First-principles data

r2SCAN gives a suspended (111)-oriented film, 1.12 nm in thickness, of RuAl (Pm-3m) (13 atomic layers, Al-terminated on both sides, ordered H adlayer of 6.5 atoms/nm² on the top surface, T = 300 K, transport along [10-1]) (remark: not checked against measurements) a ballistic conductance per width of 11.6 G₀/nm, a ballistic conductance per cross-sectional area of 0.806 ×10¹⁵ S/m², a ratio to the bulk's ballistic conductance per area of 0.592, a ratio to the bulk's conductivity (at the same constant relaxation time) of 0.339 and a ratio to the clean film's ballistic conductance (along the same crystal direction) of 1.08.
optB88-vdW on rev-vdW-DF2 geometries predicts that an ordered monolayer of the thiol C4H10S (R-SH → RS* + ½ H2, R = butyl) on Ag(111) (clean surface) (molecular coverage 4.63 nm⁻², 1 per periodic cell) (remark: not checked against measurements; without the metal adatoms that real thiolates bind) has a reaction energy per molecule (from the uncoated surface and the gas, negative if favourable) of -1.11 eV.
r2SCAN+rVV10 predicts that tricarbonyl(1,3-cyclohexadiene)ruthenium adsorbed on bare Cu(111) (0.88 nm² cell) (remark: a lower, reacted state exists) has a molecular adsorption energy (negative if bound) of -1.17 eV.
r2SCAN + T-matrix and Boltzmann transport predicts that the Te_{Ge} defect in Ge-I (defect charge +2, concentration 1e20 cm⁻³, carrier-phonon scattering not included) (remark: this method missed its lab check on dopants that give free carriers) has a mean phonon-defect scattering rate from the mass change alone (0.5 THz) of 0.0065 ns⁻¹, a mean phonon-defect scattering rate from the mass change alone (1 THz) of 0.13 ns⁻¹, a mean phonon-defect scattering rate from the mass change alone (1.5 THz) of 1.2 ns⁻¹, a mean phonon-defect scattering rate from the mass change alone (2 THz) of 13 ns⁻¹, a mean phonon-defect scattering rate from the mass change alone (3 THz) of 10 ns⁻¹ and a mean phonon-defect scattering rate from the mass change alone (4 THz) of 3.6 ns⁻¹.
r2SCAN predicts that the Rh_{Si} defect in 3C-SiC (F-43m) has a distance from the Rh atom to its nearest neighbour, C (charge +1) of 1.98 Å, a displacement of the Rh atom from the lattice site (charge +1) of 0.01 Å, a distance from the Rh atom to its nearest neighbour, C (charge 0) of 2.00 Å and a displacement of the Rh atom from the lattice site (charge 0) of 0.01 Å.
transition-state theory on RPBE//r2SCAN+rVV10 gives the reaction Ru(dmbd)(CO)3 → C9H9O3Ru* + H* (dissociative adsorption; dmbd = 2,3-dimethylbutadiene) on Ru(0001) surface, no adsorbates or surface termination groups (1.01 nm² surface cell) (remark: r2SCAN+rVV10 missed its lab check on barriers; a lower path may exist) a log10 of the rate constant of crossing the barrier in s⁻¹ (from the adsorbed state, 100 °C) of -5.2, a log10 of the rate constant of crossing the barrier in s⁻¹ (from the adsorbed state, 200 °C) of -1.4, a log10 of the rate constant of crossing the barrier in s⁻¹ (from the adsorbed state, 300 °C) of 1.1 and a log10 of the rate constant of crossing the barrier in s⁻¹ (from the adsorbed state, 400 °C) of 2.9.
r2SCAN predicts that Bi on N's site at the prismatic stacking fault on (11-20) in AlN (P63mc) (with a shift of 1/2[1-101], charge 0) (remark: not checked against measurements) has a segregation energy (on the site nearest the fault plane, negative if bound) of -1.714 eV.
DD-r2SCAN predicts that the N_{i} defect in α-quartz SiO2 (net magnetization 1 μB (q = 0), 0 μB (q = -1)) (remark: such barriers missed their lab check, and real ones can be far lower) has a classical capture barrier from the configuration-coordinate curves (electron capture at charge 0) of 1.04 eV, a Marcus capture barrier (electron capture at charge 0) of 0.19 eV and a Marcus capture barrier (hole capture at charge -1) of 1.98 eV.
scalar-relativistic CCSD(T) gives a neutral C atom interacting with a neutral Hf atom in vacuum (lowest electronic state found, relative to the separated-atom limit) (remark: not checked against measurements; lacks spin-orbit coupling, which matters here) an interaction energy (1.5 Å apart) of -1.784 eV and an interaction energy (1.6 Å apart) of -3.312 eV.
RPBE//r2SCAN+rVV10 predicts that the reaction HBr(g) → Br(surface) + 1/2 H2(g) on (010)-oriented NiSi (Pnma axes, b shortest) with 10.6 bromine atoms per square nanometer adsorbed on its previously bare surface (1.13 nm² surface cell) (remark: not checked against measurements; a rebuilt layer, which a real surface needn't reach; the starting surface has a lower form) has a mean reaction energy (from zero up to this coverage) of -0.60 eV.
PBE0-D3(BJ)//ωB97X-D3(BJ) gives the gas-phase dissociative electron attachment e⁻ + GeMeBr2 → GeMeBr⁻ + Br (remark: not checked against measurements) a thermochemical threshold energy at 0 K of 1.04 eV.
r2SCAN gives In on Hf's site next to interstitial H in monoclinic HfO2 (P21/c) (charge 0, C1 symmetry, local vibrational mode: the highest of 2, mainly a stretch of O-H) (remark: the neighbours' giving way would lower it by roughly 1%) an anharmonic fundamental wavenumber (along this mode alone) of 3393 cm-1, an anharmonic first-overtone wavenumber of 6599 cm-1, an anharmonic fundamental wavenumber (with D in place of H) of 2504 cm-1, an anharmonic H/D wavenumber ratio of 1.355 and an anharmonic change of the wavenumber (from the harmonic one) of -5.0 %.
ωB97M-V//ωB97X-D3(BJ) predicts that gaseous Ru(NH2)3⁻ (singlet, anion of: triamidoruthenium) has an electronic energy of the triplet relative to the singlet of 0.50 eV.
r2SCAN+rVV10 gives the etch step CCl4(g) → CCl3 (on 2 Pd) + Cl (on 3 Pd), where the CCl3 is held only through its Cl, with no bond from its C to the surface (CCl4 breaking its C-Cl bond) on Pd(111) at zero adsorbate coverage (1.05 nm² surface cell) (remark: a far lower form of the product probably exists; r2SCAN+rVV10's magnetism here may be an artefact) a zero-point correction to the reaction energy (from the separated reactants to the product) of -0.02 eV.
scalar-relativistic r2SCAN predicts that a neutral In atom interacting with a neutral Hf atom in vacuum (lowest-energy spin-unrestricted solution found) has a net number of unpaired spins (0.4 Å apart) of 3, a net number of unpaired spins (0.45 Å apart) of 3, a net number of unpaired spins (0.5 Å apart) of 3, a net number of unpaired spins (0.6 Å apart) of 3, a net number of unpaired spins (0.7 Å apart) of 3 and a net number of unpaired spins (0.8 Å apart) of 3.
r2SCAN gives Al_In + H near the interface of amorphous HfO2 on amorphous In3GaZn2O8 (in the amorphous In3GaZn2O8, 3.3 Å away from interface 1) (remark: one site in one model; not checked against measurements) a binding energy (positive if bound) relative to interstitial H 6.3 Å into the amorphous In3GaZn2O8 (Fermi level at the VBM of amorphous In3GaZn2O8) of -0.10 eV, a binding energy (positive if bound) relative to interstitial H 6.3 Å into the amorphous In3GaZn2O8 (Fermi level at mid-gap of amorphous In3GaZn2O8) of -0.10 eV and a binding energy (positive if bound) relative to interstitial H 6.3 Å into the amorphous In3GaZn2O8 (Fermi level at the CBM of amorphous In3GaZn2O8) of -0.10 eV.
RPBE//r2SCAN+rVV10 predicts that the reaction SiCl3* → SiCl2* + Cl* (decomposition of an adsorbed fragment; the group's Cl moves to a surface Si atom that is two bonds from its site, and its Si atom bonds to a surface Si atom that is two bonds from its site) at the two atoms of one dimer (Si-SiCl3 and Si-Cl) on clean Si(001)-(2×1) apart from the reaction site (2.36 nm² surface cell) (remark: r2SCAN+rVV10 missed its lab check on barriers; a state with two lone dangling bonds may have a lower, spin-polarized form) has an activation barrier of 0.87 eV and a reverse barrier of 1.24 eV.
scalar-relativistic r2SCAN predicts that a neutral Li atom interacting with a neutral K atom in vacuum (most stable electronic state found, plus sign indicates excess positive charge on the K side) has a dipole moment (2 Å apart) of 2.82 D, a dipole moment (2.2 Å apart) of 2.75 D, a dipole moment (2.4 Å apart) of 2.77 D, a dipole moment (2.6 Å apart) of 2.84 D and a dipole moment (2.8 Å apart) of 2.95 D.
RPBE predicts that Pd3In (Pm-3m) (remark: not checked against measurements) has a Fermi surface area summed over both spins of 29.4 Å⁻², a mean Fermi velocity of 5.26 ×10⁵ m/s and a density of states at the Fermi level of 0.870 states/(eV atom).
ωB97M-V//r2SCAN+rVV10 gives the reaction In* + 3 HCl(g) + NMe3(g) → In vacancy holding 3 H + InCl3(NMe3)(g) at a top In atom (originally bonded to 5 O) on bare bixbyite In2O3(111) (1.78 nm² cell) (remark: not checked against measurements; the last uptake includes an O atom's return to its site) an overall reaction energy per atom removed of -2.96 eV.
ωB97M-V//ωB97X-D3(BJ) predicts that the gas-phase dissociation SiClBr2⁺ → SiBr2⁺ + Cl (remark: not checked against measurements) has a dissociation energy at 0 K of 4.43 eV.
ωB97M-V//ωB97X-D3(BJ) predicts that the gas-phase reaction HfCp2Cl2 + B(OH)(OSiH3)2 → Hf(OB(OSiH3)2)CpCl2 + CpH (second reactant: a molecular model of boron's hydroxyl; surface modeled: silica) has a Eckart tunneling factor at the highest transition state (100 °C) of 3, a Eckart tunneling factor at the highest transition state (200 °C) of 1.9, a Eckart tunneling factor at the highest transition state (300 °C) of 1.5 and a Eckart tunneling factor at the highest transition state (400 °C) of 1.4.
LAK + Boltzmann transport predicts that single O atom adsorbed on the fcc Al(111) surface in each periodic cell (surface unit cell of area 111 Å²) (remark: the same calculation in r2SCAN missed its lab check) has a diffuseness 1 - p of electron scattering (share of drift momentum lost, 0 if specular) of 0.640, an added resistivity times thickness per surface of a thick film of 6.18 μΩ cm nm, a diffuse-scattering cross-section per defect of 17.9 Å² and a rise in resistivity times thickness over the clean surface's, scaled to one defect per nm² of 1.73 μΩ cm nm.
ωB97X-D3(BJ) gives gaseous ReO⁺ (quintet, cation of: rhenium monoxide) (remark: a ground state's spin is unsure) a Hirshfeld charge on the Re atom of 1.12 e, a Hirshfeld charge on the O atom of -0.12 e, a Hirshfeld spin population on the Re atom of 3.87 and a Hirshfeld spin population on the O atom of 0.13.
rev-vdW-DF2 gives a bilayer of MoSSe (S-Mo-Se from the bottom) on MoSSe (Se-Mo-S from the bottom) in AbA BaB stacking (sites labeled bottom to top, uppercase for anions and lowercase for cations) (remark: not checked against measurements) a calculated band gap of 0.96 eV.
ωB97M-V//r2SCAN+rVV10 predicts that the reaction Si-H* + Hf(NMe2)4 → Si-Hf(NMe2)3* + HNMe2 (ligand exchange on a hydrogen-ended surface) on H-terminated Si0.5Ge0.5(100)-(2×1) with one H per dimer atom (1.22 nm² surface cell) (remark: not checked against measurements; one random arrangement of the alloy) has an adsorption energy before reaction (negative if bound) of -0.81 eV, a reaction energy (from the separated reactants to the separated products) of -0.21 eV, a reaction energy (from the separated reactants to the adsorbed products, before desorption) of -0.59 eV and a desorption energy of the gaseous product of 0.37 eV.
HSE06 on r2SCAN geometries gives an In atom (bonded to 5 O; 2.16 Å from the defect) at an O vacancy (charge 0; the missing O was bonded to 2 In and 2 Zn; nearest metals Zn at 1.7 Å, In at 2.2 Å, In at 2.6 Å, Zn at 3.0 Å and Ga at 3.1 Å) in amorphous multicomponent oxide with In, Ga and Zn cations in a mole ratio of 1:1:2 (remark: such values missed their lab check, which had only other elements; a learned potential made the glass) a quadrupole coupling C_Q of ¹¹⁵In of -190 MHz.
HSE06 (partly with r2SCAN force constants) + T-matrix and Boltzmann transport gives the Sb_{Sn} defect in rutile SnO2 (direction-averaged, q = +1, n_def = 1e20 cm⁻³, carrier-phonon scattering not included) (remark: the same calculation in r2SCAN missed its lab check on dopants that give free carriers; the defect's scattering is probably a little low) a lattice thermal conductivity at 300 K (free paths limited by boundaries to 20 nm) of 11.9 W/(m K), a lattice thermal conductivity at 300 K (free paths limited by boundaries to 100 nm) of 22.9 W/(m K) and a lattice thermal conductivity at 300 K (free paths limited by boundaries to 1000 nm) of 36.5 W/(m K).
PBEsol gives interstitial C at the coincidence interface of tetragonal MoSi2(110) with TiN(001) (interfacial solute density of one atom per 1.06 nm², 6:12 surface cells in coincidence at 1.7°, TiN side strained by 2.7% and -3.8%) (remark: the same calculation in r2SCAN missed its lab check; an idealized interface, with no sites tried inside the TiN) a Rice-Wang change in the work of separation per solute atom (negative if embrittling) (solute on the TiN fracture surface) of 1.40 eV.
scalar-relativistic r2SCAN predicts that an isolated pair of neutral Xe and Ta atoms (lowest electronic state found, spin-unrestricted) has an expectation value of S² (0.4 Å apart) of 0.76, an expectation value of S² (0.45 Å apart) of 0.92, an expectation value of S² (0.5 Å apart) of 1.75, an expectation value of S² (0.6 Å apart) of 0.75, an expectation value of S² (0.7 Å apart) of 0.77 and an expectation value of S² (0.8 Å apart) of 0.76.
rev-vdW-DF2 predicts that the reaction Ir(C2H4)2Cp(g) + 2 Al(C2H5)3(g) → IrAl(s) + Al(C2H5)2Cp(g) + 5 C2H4(g) + C2H6(g) + H2(g) (remark: this method missed its lab check, putting depositions too far uphill) has an electronic reaction energy of -0.34 eV, a reaction free energy with each gas at 1 bar (200 °C) of -3.94 eV, a reaction free energy with each gas at 1 bar (300 °C) of -4.60 eV and a reaction free energy with each gas at 1 bar (400 °C) of -5.25 eV.
rev-vdW-DF2 gives Hf(NEtMe)4 adsorbed on bare C54-TiSi2(001) (not dissociated, surface concentration 0.64E14 cm-2) (remark: not checked against measurements; the thin slab distorts; the surface is metastable, as it has a lower form) an adsorption energy (negative if bound) of -2.75 eV.